First-principles data

Q: What does HSE06+rVV10 on r2SCAN+rVV10 geometries give for single Ru atom on freestanding 1H-phase WS2 monolayer with two S vacancies on opposite faces at nearest sites (where it lands, in a periodic sheet of 79 atoms)?
A: The HOMO energy relative to the vacuum level on the atom's side is -5.71 eV and the LUMO level, with the atom-side vacuum level as zero is -4.00 eV.

Q: What does r2SCAN+rVV10 give for isolated K atom on defective free-standing ML 1T-ZrS2 (one V_S, upper S sublayer) (where it lands from above, in a periodic sheet of 47 atoms) (remark: the spin state depends on the k-mesh)?
A: The HOMO energy relative to the vacuum level on the atom's side is -4.28 eV and the LUMO level, with the atom-side vacuum level as zero is -4.19 eV.

Task: estimate the r2SCAN+rVV10 result for isolated In atom on defective free-standing ML GaS (one V_S, upper face) (where it lands from above, in a periodic sheet of 63 atoms).
Answer: HOMO energy relative to the vacuum level on the atom's side -4.92 eV and LUMO level, with the atom-side vacuum level as zero -4.21 eV

Task: estimate the r2SCAN+rVV10 result for single Ga atom on free-standing monolayer 1H-MoS2 with a V_MoS3 vacancy complex (one Mo and three neighbouring S, cut from the upper face) (where it lands from above, in a periodic sheet of 77 atoms).
Answer: HOMO energy relative to the vacuum level on the atom's side -5.43 eV and LUMO level, with the atom-side vacuum level as zero -4.95 eV

Q: What does r2SCAN+rVV10 give for one Zn atom on a free-standing 1H-WSe2 monolayer with an Se tetravacancy, two adjacent sites vacant in both the top and bottom faces (where it lands, in a periodic sheet of 77 atoms)?
A: The HOMO energy relative to the vacuum level on the atom's side is -5.25 eV and the LUMO level, with the atom-side vacuum level as zero is -4.51 eV.

Q: What does HSE06+rVV10 on r2SCAN+rVV10 geometries give for one Sc atom on substrate-free monolayer 1H-MoSe2 with one vacant Mo site (where it lands, in a periodic sheet of 80 atoms)?
A: The HOMO energy relative to the vacuum level on the atom's side is -5.81 eV and the LUMO level, with the atom-side vacuum level as zero is -4.91 eV.

Task: estimate the HSE06+rVV10 on r2SCAN+rVV10 geometries result for Ga/h-BN (one Ga atom, pristine unsupported monolayer) (where it lands, in a periodic sheet of 72 atoms).
Answer: HOMO energy relative to the vacuum level on the atom's side -3.23 eV and LUMO level, with the atom-side vacuum level as zero -2.16 eV

Q: What does r2SCAN+rVV10 give for single Pt atom on freestanding pristine monolayer GaS (where it lands, in a periodic sheet of 64 atoms)?
A: The HOMO energy relative to the vacuum level on the atom's side is -6.32 eV and the LUMO level, with the atom-side vacuum level as zero is -4.33 eV.

Q: What does r2SCAN+rVV10 give for single Ti atom on free-standing monolayer 1H-WSe2 with a V_WSe3 vacancy complex (one W and three neighbouring Se, cut from the upper face) (where it lands from above, in a periodic sheet of 77 atoms)?
A: The HOMO energy relative to the vacuum level on the atom's side is -5.24 eV and the LUMO level, with the atom-side vacuum level as zero is -4.71 eV.

Task: estimate the r2SCAN+rVV10 result for K (single atom) / free-standing pristine 1L 1T-PtS2 (where it lands, in a periodic sheet of 48 atoms) (remark: the spin state depends on the k-mesh).
Answer: HOMO energy relative to the vacuum level on the atom's side -3.53 eV and LUMO level, with the atom-side vacuum level as zero -3.22 eV

Task: estimate the HSE06+rVV10 on r2SCAN+rVV10 geometries result for one In atom on substrate-free monolayer 1H-MoS2 with one vacant Mo site (where it lands, in a periodic sheet of 80 atoms).
Answer: HOMO energy relative to the vacuum level on the atom's side -5.78 eV and LUMO level, with the atom-side vacuum level as zero -5.05 eV

Q: What does r2SCAN+rVV10 give for one Zn atom on a free-standing 1H-MoSe2 monolayer with an Se tetravacancy, two adjacent sites vacant in both the top and bottom faces (where it lands, in a periodic sheet of 77 atoms)?
A: The HOMO energy relative to the vacuum level on the atom's side is -5.26 eV and the LUMO level, with the atom-side vacuum level as zero is -4.69 eV.

Task: estimate the r2SCAN+rVV10 result for single Ta atom on freestanding 1H-phase MoTe2 monolayer with two Te vacancies on opposite faces at nearest sites (where it lands, in a periodic sheet of 61 atoms).
Answer: HOMO energy relative to the vacuum level on the atom's side -4.56 eV and LUMO level, with the atom-side vacuum level as zero -3.94 eV

Q: What does r2SCAN+rVV10 give for Cr adatom on free-standing O-doped 1H-WS2 monolayer (one upper-face S replaced by O) (where it lands from above, in a periodic sheet of 81 atoms)?
A: The HOMO energy relative to the vacuum level on the atom's side is -4.24 eV and the LUMO level, with the atom-side vacuum level as zero is -3.99 eV.

Q: What does r2SCAN+rVV10 give for one K atom on free-standing pristine monolayer 1T-PtSe2 (where it lands, in a periodic sheet of 48 atoms) (remark: the spin state depends on the k-mesh)?
A: The HOMO energy relative to the vacuum level on the atom's side is -3.41 eV and the LUMO level, with the atom-side vacuum level as zero is -3.13 eV.

Q: What does HSE06+rVV10 on r2SCAN+rVV10 geometries give for one Sb atom on substrate-free monolayer 1H-WSe2 with one vacant W site (where it lands from above, in a periodic sheet of 80 atoms)?
A: The HOMO energy relative to the vacuum level on the atom's side is -4.98 eV and the LUMO level, with the atom-side vacuum level as zero is -4.09 eV.

Task: estimate the HSE06+rVV10 on r2SCAN+rVV10 geometries result for one Li atom on free-standing monolayer 1T-PtSe2 with one Se vacancy in the upper face (where it lands from above, in a periodic sheet of 47 atoms).
Answer: HOMO energy relative to the vacuum level on the atom's side -5.26 eV and LUMO level, with the atom-side vacuum level as zero -4.39 eV

Q: What does r2SCAN+rVV10 give for one Cu atom on free-standing pristine monolayer 1H-MoS2, at 4% biaxial tension (where it lands, in a periodic sheet of 81 atoms) (remark: the spin state depends on the k-mesh)?
A: The HOMO energy relative to the vacuum level on the atom's side is -4.88 eV and the LUMO level, with the atom-side vacuum level as zero is -4.77 eV.

Q: What does r2SCAN+rVV10 give for one Ru atom on a free-standing 1H-WSe2 monolayer with an Se tetravacancy, two adjacent sites vacant in both the top and bottom faces (where it lands, in a periodic sheet of 77 atoms)?
A: The HOMO energy relative to the vacuum level on the atom's side is -5.04 eV and the LUMO level, with the atom-side vacuum level as zero is -4.48 eV.

Q: What does r2SCAN+rVV10 give for one Au atom on a free-standing 1H-MoS2 sheet missing one complete MoS_6 trigonal prism (where it lands, in a periodic sheet of 74 atoms)?
A: The HOMO energy relative to the vacuum level on the atom's side is -5.82 eV and the LUMO level, with the atom-side vacuum level as zero is -5.58 eV.

Task: estimate the HSE06+rVV10 on r2SCAN+rVV10 geometries result for free-standing monolayer 1H-MoS2 with O in place of both S atoms of one column (in a periodic sheet of 81 atoms).
Answer: E_HOMO vs. vacuum -6.43 eV and lowest unoccupied molecular orbital (LUMO) energy with respect to vacuum -4.36 eV

Q: What does HSE06+rVV10 on r2SCAN+rVV10 geometries give for single Pt atom on free-standing monolayer 1H-MoSe2 with a V_MoSe3 vacancy complex (one Mo and three neighbouring Se, cut from the upper face) (where it lands from above, in a periodic sheet of 77 atoms)?
A: The HOMO energy relative to the vacuum level on the atom's side is -5.68 eV and the LUMO level, with the atom-side vacuum level as zero is -4.79 eV.

Task: estimate the HSE06+rVV10 on r2SCAN+rVV10 geometries result for one Rh atom on free-standing monolayer 1H-MoS2 with Re in place of one Mo (where it lands, in a periodic sheet of 81 atoms).
Answer: HOMO energy relative to the vacuum level on the atom's side -5.90 eV and LUMO level, with the atom-side vacuum level as zero -4.19 eV

Task: estimate the HSE06+rVV10 on r2SCAN+rVV10 geometries result for single K atom on freestanding pristine monolayer GaSe (where it lands, in a periodic sheet of 64 atoms) (remark: the spin state depends on the k-mesh).
Answer: HOMO energy relative to the vacuum level on the atom's side -2.55 eV and LUMO level, with the atom-side vacuum level as zero -2.37 eV

Task: estimate the HSE06+rVV10 on r2SCAN+rVV10 geometries result for Al (single atom) / free-standing pristine hexagonal SiO2 bilayer (where it lands, in a periodic sheet of 84 atoms).
Answer: HOMO energy relative to the vacuum level on the atom's side -3.40 eV and LUMO level, with the atom-side vacuum level as zero -2.38 eV

Q: What does r2SCAN+rVV10 give for a single Fe adatom on free-standing monolayer h-BN containing a B monovacancy with its 3 edge atoms substituted by O (where it lands, in a periodic sheet of 71 atoms)?
A: The HOMO energy relative to the vacuum level on the atom's side is -3.15 eV and the LUMO level, with the atom-side vacuum level as zero is -1.69 eV.

Task: estimate the r2SCAN+rVV10 result for one Ni atom on a substrate-free 1H-MoTe2 single layer with an isolated Te vacancy in the upper atomic plane of Te (where it lands from above, in a periodic sheet of 62 atoms).
Answer: HOMO energy relative to the vacuum level on the atom's side -5.01 eV and LUMO level, with the atom-side vacuum level as zero -4.17 eV

Task: estimate the r2SCAN+rVV10 result for one Zr atom on free-standing monolayer 1H-WS2 with one S vacancy in the upper face (where it lands from above, in a periodic sheet of 80 atoms).
Answer: HOMO energy relative to the vacuum level on the atom's side -5.29 eV and LUMO level, with the atom-side vacuum level as zero -3.63 eV

Task: estimate the r2SCAN+rVV10 result for a single Ag adatom on free-standing monolayer h-BN containing a B monovacancy with its 3 edge atoms substituted by O (where it lands, in a periodic sheet of 71 atoms).
Answer: HOMO energy relative to the vacuum level on the atom's side -4.08 eV and LUMO level, with the atom-side vacuum level as zero -2.75 eV

Q: What does r2SCAN+rVV10 give for one Mo atom on free-standing pristine monolayer MoS2 in the 1H phase, under 6% biaxial tension (where it lands, in a periodic sheet of 81 atoms) (remark: the spin state depends on the k-mesh)?
A: The HOMO energy relative to the vacuum level on the atom's side is -5.03 eV and the LUMO level, with the atom-side vacuum level as zero is -4.85 eV.

Q: What does HSE06+rVV10 on r2SCAN+rVV10 geometries give for one Ru atom on free-standing pristine monolayer 1T-HfSe2 (where it lands, in a periodic sheet of 48 atoms)?
A: The HOMO energy relative to the vacuum level on the atom's side is -5.81 eV and the LUMO level, with the atom-side vacuum level as zero is -4.62 eV.

Task: estimate the HSE06+rVV10 on r2SCAN+rVV10 geometries result for isolated Mo atom on defective free-standing ML 1T-HfS2 (one V_S, upper S sublayer) (where it lands from above, in a periodic sheet of 47 atoms).
Answer: HOMO energy relative to the vacuum level on the atom's side -5.74 eV and LUMO level, with the atom-side vacuum level as zero -4.51 eV